compound, symmetry, case, functional, theoretical smallest valence-to-conduction band gap at the same k-point [eV]
ordered Sc0.5Ga0.25Al0.25N, P2/m, +2% uniaxial strain along [100], DFT-PBEsol, 1.143
Ba4RhAsBrCl, P2/m, -, DFT-HSE06, 1.472
SrSe2, C2/c, -, DD-r2SCANH+SOC, 1.707
ordered Mg0.75Zn0.25O, P4/nmm, -, WC, 3.508